Task: estimate the HSE06 result for an N vacancy plus F close to the interface between Si3N4 and a polar face of GaN (depth 1.2 Å in a-Si3N4 from interface 1 with the Ga face (0001) of GaN) (remark: one site in one model; not checked against measurements).
Answer: passivation reaction energy (negative if exothermic) exchanging atoms with F2 molecules (Fermi level at mid-gap of GaN) -4.73 eV and passivation reaction energy (negative if exothermic) from HF, releasing 1/2 H2 (Fermi level at mid-gap of GaN) -1.82 eV